Simulation summary

formula & space group & system & method & quadrupole coupling eQVzz/h of ²⁷Al [MHz] & net spin on the atom (in its Voronoi cell) [electrons] \\
\hline
alpha-Al2O3 & R-3c & Ca on Al's site next to F on O's site, charge +1, spin 1/2, about C1 symmetry, nucleus: Al with 6 O at 1.80 to 2.03 Å, 2.0 Å from the atom with the most spin & r2SCAN on HSE06 geometries & 4.87 & -0.006 \\